First-principles data

Task: estimate the rev-vdW-DF2+U+SOC result for a (101)-oriented Fe2GdB2 surface (I4/mmm) (slab thickness = 13.4 Å).
Answer: work function 4.77 eV

Q: What does r2SCAN meta-GGA give for neutral interstitial O in V3LiO8 (P21/m) (supercell size: 48 atoms)?
A: The largest shift of a host atom is 0.699 Å.